[DFT-HSE06] trigonal intermetallic PdAuPtSn2 [P3m1]: frequency of the lowest Γ-point optical mode (negative values denote imaginary frequencies) = 41.90 cm^-1
[DFT-r2SCAN] orthorhombic ordered Ge0.6Si0.4 [Imm2]: frequency of the lowest Γ-point optical mode (negative values denote imaginary frequencies) = 71.20 cm^-1